Computed values

Task: estimate the r2SCAN result for CoSb2-type iridium pernitride (T = 300 K).
Answer: median free path (heat carriers) 300 nm, median speed (heat carriers) 3.6 km/s and median lifetime (heat carriers) 72 ps